At the DFT-r2SCAN level, the C-on-Si substitutional center near the interface of SiO2 with the polar basal planes of 4H-SiC (interface 2 between 4H-SiC (C face, (000-1)) and amorphous SiO2, 2.3 Å into the SiO2, 4 O nearest neighbours) (remark: one site in one model; includes a wider rearrangement of the stack; involves a charge that breaks a bond of the interface's own; not converged with the cell's size; the same calculation in HSE06 missed its lab check) shows an ε(0/-2) − E_VBM, 4H-SiC of 2.19 eV.